Calculated properties

r2SCAN-D4//ωB97X-D3(BJ) run on gas-phase ion-pair formation e⁻ + VCl3(SMe) → VCl2(SMe)⁺ (rearranged) + Cl⁻ + e⁻ (remark: not checked against measurements) finished: thermochemical threshold at 0 K = 8.30 eV
ωB97M-V//ωB97X-D3(BJ) run on gas-phase negative ion formation via e⁻ + LaOCl → LaCl⁻ + O (remark: not checked against measurements) finished: thermochemical threshold at 0 K = 6.72 eV